r2SCAN+rVV10 predicts that Tb7Cu3Te12 (space group P1) has a ΔHf of -1.34 eV/atom.
r2SCAN+rVV10 gives Si3PH (space group P3m1) a ΔHf of 0.00 eV/atom.
Experiment gives K3PO4 (Pnma) a formation enthalpy of -1950.2 kJ/mol (298.15 K). DFT-r2SCAN predicts that K3PO4 (space group Pnma) has a ΔHf of -2.39 eV/atom.
r2SCAN+rVV10 gives Cu2BeSiTe4 (space group I-4) a ΔHf of -0.19 eV/atom.
HSE06+D3 predicts that Cs4MgGa2As4 (space group I222) has a ΔHf of -0.61 eV/atom.
Experiment gives ZnGeAs2 (I-42d) a formation enthalpy of -73.2 kJ/mol. r2SCAN+rVV10 gives chalcopyrite ZnGeAs2 (space group I-42d) a ΔHf of -0.22 eV/atom.
DFT-r2SCAN predicts that GdAsO4 (space group P4/nbm) has a ΔHf of -2.52 eV/atom.
HSEsol gives LiAg4Cd7In4Se15I (space group P1) a ΔHf of -0.64 eV/atom.
DFT-r2SCAN predicts that PaCo3B2 (space group P6/mmm) has a ΔHf of -0.43 eV/atom.
DFT-PBEsol predicts that In2(TeO3)3 (space group P63/m) has a ΔHf of -1.24 eV/atom.
DFT-r2SCAN gives BaSr3Mn2Ti2O12 (space group Pmmm) a ΔHf of -3.01 eV/atom.
DFT-r2SCAN gives BaGa4O7 (space group C2/c) a ΔHf of -2.29 eV/atom.